DFT results

CaMnSb2 in I4/mmm by PET-OMat-S (machine-learned potential) (remark: not the ground state) => formation energy per atom -0.38 eV per atom
orthorhombic Al1 As3 Bi1 In3 in Amm2 by DFT (PBEsol) => formation energy per atom -0.11 eV per atom
CrFe2 in Fmmm by DFT (PBEsol) (remark: not the ground state) => formation energy per atom 0.05 eV per atom
rhombohedral Ga1 In1 O3 in R3c by DFT (PBEsol) => formation energy per atom -1.79 eV per atom
Li4Mn5Sb3O16 in Cm by PBE+U => formation energy per atom -2.08 eV per atom
tetragonal O6 Ru1 Sr2 Ti1 in P4/mmm by DFT-LDA => formation energy per atom -3.03 eV per atom
cubic Cl6 Cs2 Sn1 in Fm-3m by DFT-LDA => formation energy per atom -1.76 eV per atom
stishovite (SiO$_2$) in P4$_2$/mnm by PBE+D3 => formation energy per atom -2.69 eV per atom [lab value: formation enthalpy -874.4 kJ/mol (stishovite, 298 K)]
MnNiV2O6 in P-1 by PBE+U => formation energy per atom -2.08 eV per atom
rhombohedral Ag1 Mn1 in R-3m by r2SCAN meta-GGA (remark: not the ground state; doubtful: it includes the strain energy of another functional's geometry) => formation energy per atom 0.16 eV per atom
hexagonal Mo1 Rh9 in P-6m2 by rev-vdW-DF2 (remark: doubtful: it includes the strain energy of another functional's geometry) => formation energy per atom -0.01 eV per atom
orthorhombic Pb1 Sn1 in F222 by PET-OMat-S (machine-learned potential) => formation energy per atom 0.08 eV per atom
tetragonal Ba2 O6 Ti1 Zr1 in P4/mmm by revTPSS (remark: doubtful: it includes the strain energy of another functional's geometry) => formation energy per atom -3.22 eV per atom
In4PAs2Sb in P3m1 by MACE-MPA-0+D3(BJ) (machine-learned potential) => formation energy per atom -0.13 eV per atom
PdNi3GeSi3 in Pm by PET-OMat-S (machine-learned potential) => formation energy per atom -0.42 eV per atom
hexagonal Fe1 Ge1 Sc1 in P-62m, spins ferromagnetic by DFT (PBEsol) (remark: doubtful: it includes the strain energy of another functional's geometry) => formation energy per atom -0.60 eV per atom